First-principles data

crystal & case & theory & remark & IR intensity per cell with the field normal to the surface [km/mol] \\
\hline
amorphous SiO$_2$ with a surface OH density of 4.1 nm⁻² & band of the rock of CH3 bonded to C (mixed with the C-C stretch of CH3 bonded to C; one mode per cell) at the reacting site before the step (O)2Hf(NEtMe)2* + H2O → (O)2Hf(NEtMe)(OH)* + HNEtMe (earlier: Hf(NEtMe)4 binds at O-H and loses NEtMe as HNEtMe, then the grafted group loses NEtMe as HNEtMe to another O-H), 1.5 nm² cell & r2SCAN+rVV10 & not checked against measurements; one small patch, and a learned potential made the glass & 35 \\
Si(110) with adsorbed H covering the rest of the surface & band of the symmetric B-H stretch of BH2 bonded to two Ge (one mode per cell) at the reacting site after the step B2H6(g) → BH3* + BH3(g) (at two bonded surface atoms (bare Ge and bare Ge)), 1.3 nm² cell & DFT-PBEsol & not checked against measurements; the product may have lower forms & 12 \\